Computed values

1. C15 NbCr2: AM05 average DOS within approximately ±0.2 eV of the Fermi level 1.179 states/eV per atom
2. SrCuZn2Ga (space group Imm2): HSE12+SOC average DOS within approximately ±0.2 eV of the Fermi level 0.404 states/eV per atom
3. YLa2Al2 (space group Cmmm): hybrid DFT (HSE06) average DOS within approximately ±0.2 eV of the Fermi level 0.938 states/eV per atom
4. CuTlO2 (space group R-3m): DFT-LDA average DOS within approximately ±0.2 eV of the Fermi level 0.604 states/eV per atom, average Fermi velocity 1.536 10⁵ m/s
5. NbZrTi2N4 (space group Pmm2), at the lattice parameters of HfZrTi2N4: hybrid DFT (HSE06) average DOS within approximately ±0.2 eV of the Fermi level 0.352 states/eV per atom
6. Si2CGe (space group Fmm2), -2.4% [001] uniaxial strain, lateral dimensions fixed: SCAN+rVV10 average DOS within approximately ±0.2 eV of the Fermi level 0.029 states/eV per atom, E(ε) − E(0) 6.407 meV/atom, stress along the uniaxial loading direction (positive for tension) -5.242 GPa
7. Au2AgCoIn2 (space group P-4m2): DFT (PBEsol) (remark: not the ground state) average DOS within approximately ±0.2 eV of the Fermi level 0.687 states/eV per atom, spin polarisation of the electronic states near the Fermi level -45.64 %, C11 84.08 GPa, C12 103.3 GPa, C13 96.57 GPa, C33 124.9 GPa
8. SrAgZn (space group Imm2): hybrid DFT (HSE06) average DOS within approximately ±0.2 eV of the Fermi level 0.485 states/eV per atom
9. Mg2PbGeBi4 (space group I-4): DFT (PBEsol) average DOS within approximately ±0.2 eV of the Fermi level 0.103 states/eV per atom
10. ScCu4Cd (space group F-43m), -1.2% (110) biaxial strain: DFT-LDA average DOS within approximately ±0.2 eV of the Fermi level 0.486 states/eV per atom, E(ε) − E(0) 3.633 meV/atom, average in-plane stress (tensile positive) -3.621 GPa
11. InGa2PSb2 (space group P3m1): rMS-RPBEl average DOS within approximately ±0.2 eV of the Fermi level 0.079 states/eV per atom
12. vanadium monohydride (space group Cccm): DFT (r2SCAN) average DOS within approximately ±0.2 eV of the Fermi level 0.298 states/eV per atom, average Fermi velocity 4.524 10⁵ m/s, modulus of rigidity (Hill average) 71.02 GPa, VRH Young's modulus 189.9 GPa, Poisson's ratio (Voigt–Reuss–Hill average) 0.337, speed of sound (longitudinal, polycrystalline) 7.266 km s⁻¹
13. Ag2SnGeAs2 (space group P1), at the lattice parameters of Au2SnGeAs2: WC average DOS within approximately ±0.2 eV of the Fermi level 0.177 states/eV per atom
14. W3Ta (space group Pm-3n): HSEsol average DOS within approximately ±0.2 eV of the Fermi level 0.547 states/eV per atom
15. CaAlYZn (space group P4mm): LAK average DOS within approximately ±0.2 eV of the Fermi level 0.483 states/eV per atom, average Fermi velocity 4.670 10⁵ m/s
16. Hf2B3C (space group Imm2): r2SCAN-L average DOS within approximately ±0.2 eV of the Fermi level 0.286 states/eV per atom